With BLYP, we obtain for hexagonal CsIF2 in P6_3/mmc a lowest zone-center optical phonon frequency (negative if imaginary) of 15.57 cm-1.
Calculations on Na3RuF7 in Cm with SevenNet-l3i5 (machine-learned potential) yield a lowest zone-center optical phonon frequency (negative if imaginary) of 48.79 cm-1.